SnSb$_2$S$_2$Te$_2$, neutral sulfur-on-tellurium antisite (next to 3 Sb) in a sheet, under -0.5% of biaxial strain in its plane, 28-atom cell, from the pure elements by MACE-MPA-0+D3(BJ) (machine-learned potential) => ΔE$_f$ -0.33 eV